Task: estimate the ωB97M-V//r2SCAN+rVV10 result for the reaction O-H* + HfCl4 → O-HfCl3* + HCl at a full inhibitor layer of (dimethylamino)trimethylsilane (bound by SiMe3(NMe2) + H* → SiC3H9* + C2H7N; 2.8 per nm²), less one molecule per cell, on amorphous SiO₂ with 4.1 OH/nm² (surface cell area 1.45 nm²) (remark: not checked against measurements; one patch of a glass that a learned potential made; the slab has a lower form).
Answer: transition-state energy relative to the separated reactants -0.23 eV, activation barrier from the adsorbed state 0.82 eV, inhibitor-induced shift in transition-state energy (inhibited minus uninhibited surface, each at its best site) 0.49 eV, energy change of reaction from isolated reactants to adsorbed products -0.61 eV and reaction energy from the separated reactants to the separated products -0.16 eV